First-principles data

With GGA-PBEsol, we obtain for AgYSSe [P21] (pressurized to 8 GPa) an effective mass of electrons of 0.53 m₀.

With LDA+U, we obtain for La2CCl2 [P-3m1] (at the lattice parameters of Gd2CCl2) a calculated energy band gap of 0.00 eV.

Calculations on AlIn4P4Sb [Imm2] (-1.5% (001) biaxial strain) with GFN1-xTB (tight binding) yield an E_strained − E_unstrained of 2.609 meV per atom and an average in-plane normal stress (+ tensile, − compressive) of -1.062 GPa.

Calculations on Sn5In3 [Pmmm] with r²SCAN yield a calculated energy band gap of 0.00 eV.

With BLYP, we obtain for Mo3Cr3Si2 [R-3] (pressurized to 5 GPa) an electronic density of states near the Fermi level (within about 0.4 eV) of 0.671 states/eV per atom.

With SevenNet-0 (machine-learned potential), we obtain for Ni4PdPtFe2 [P4/mmm] a volume per atom of 12.4 Å³/atom.

With AM05, we obtain for In2B2As3Sb [Fmm2] an electronic density of states near the Fermi level (within about 0.2 eV) of 0.053 states/eV per atom.

With GW (G₀W₀@r²SCAN), we obtain for C4H10F4SnS2 [P21/c] a calculated energy band gap of 7.36 eV.